Simulation summary

TaW<sub>7</sub> [P-4m2] by DFT-HSE06 => average DOS within approximately ±0.4 eV of the Fermi level 0.406 states/eV per atom
Mo<sub>10</sub>Si<sub>5</sub>P [C2], neutral silicon-on-molybdenum antisite defect (Si<sub>Mo</sub>) (6-fold site), 32-atom cell by DFT-r2SCAN => average DOS within approximately ±0.4 eV of the Fermi level 0.667 states/eV per atom
K3ScTa2O9 [P-3m1], neutral Ta vacancy, 30-atom cell by M11-L => average DOS within approximately ±0.4 eV of the Fermi level 0.527 states/eV per atom
YGaAl2 [P4/mmm], Sn substituting for Al, 1 in 16 by r2SCAN+SOC => average DOS within approximately ±0.4 eV of the Fermi level 0.329 states/eV per atom
Nb<sub>5</sub>WC<sub>3</sub> [P3m1], chromium dopant on a tungsten site (Cr<sub>W</sub>), 1 in 4 by DFT-HSE06 => average DOS within approximately ±0.4 eV of the Fermi level 0.299 states/eV per atom
Co<sub>2</sub>N [Pbcn], neutral nitrogen-site vacancy (V<sub>N</sub>), 24-atom cell by DFT-r2SCAN (remark: doubtful) => average DOS within approximately ±0.4 eV of the Fermi level 0.831 states/eV per atom, spin polarization near E<sub>F</sub> -30.88 %, total magnetic moment per cell 8.467 Bohr magnetons, largest single-site spin moment (m<sub>max</sub>) 1.583 Bohr magnetons
Pd<sub>2</sub>Au<sub>5</sub>Zn [Pbam], lithium dopant on a gold site (Li<sub>Au</sub>) (site 2 of 3), 5% Li by DFT-PBEsol => average DOS within approximately ±0.4 eV of the Fermi level 0.280 states/eV per atom
V<sub>12</sub>RuGe<sub>3</sub> [Pmmm] by vdW-DF-C09 => average DOS within approximately ±0.4 eV of the Fermi level 1.008 states/eV per atom